Simulation summary

ZnSiO3 ilmenite by GGA-PBEsol -> energy relative to the Ibam structure 27.91 meV/atom